Calculated properties

Rb2KHg3Bi2 (space group R-3m, rhombohedral); MACE-MPA-0 (machine-learned potential); min. optical phonon freq. at Γ (imag. as negative) -29.98 cm⁻¹
PdNiGe2 (space group P2_1/m, monoclinic), pressure: 12 GPa; BEEF-vdW; cell volume per atom 14.2 A^3/atom
ordered Sn0.4Ge0.6Se (space group R-3m, rhombohedral); PET-MAD-S 1.6 (machine-learned potential); enthalpy of formation -0.24 eV/atom
HfNiAgAl (space group F-43m, cubic); SevenNet-0 (machine-learned potential); min. optical phonon freq. at Γ (imag. as negative) 102.6 cm⁻¹
K3AlF6 (tripotassium hexafluoroaluminate) (space group I4/m, tetragonal); rSCAN (remark: doubtful: it includes the strain energy of another functional's geometry); enthalpy of formation -3.45 eV/atom; vs experiment: K3AlF6 (I41/a): formation enthalpy = -3358.1 kJ/mol, or -3.4804 eV/atom
K2BaIrO5 (space group Immm, orthorhombic), biaxial ε∥ = +0.5%, (001) plane; r2SCAN; D(E) averaged from about 0.2 eV below to about 0.2 eV above EF 0.696 states/eV per atom; ΔE vs. the undeformed cell 0.416 meV atom⁻¹; direction-averaged in-plane stress σip (positive for tension) 1.080 GPa
ordered In0.25Al0.75N (space group Pm, monoclinic), ε_biax = +3% in the (001) plane, all other strains zero; r2SCAN; ΔE vs. the undeformed cell 27.41 meV atom⁻¹; direction-averaged in-plane stress σip (positive for tension) 11.96 GPa
post-perovskite magnesium metasilicate, -1.2% uniaxial deformation along [100]; WC; computed E_gap 5.20 eV; vs experiment: unstrained MgSiO3 (enstatite, Pbca): band gap = 8.8 eV (300 K, normal-incidence specular reflectance)
Cd2Hg2STe3 (space group P3m1), +0.5% biaxial strain in the (0001) plane; r2SCAN; cell volume per atom 33.1 A^3/atom
Cu2Ge (space group Fm-3m, cubic); PBEsol; incompressibility 116 GPa
BeHg3Te4 (space group I-42m, tetragonal); PBE0; computed E_gap 1.39 eV
CrNiSn (space group F-43m, cubic); PBEsol (remark: not the ground state); elastic Debye temperature θD 319.2 K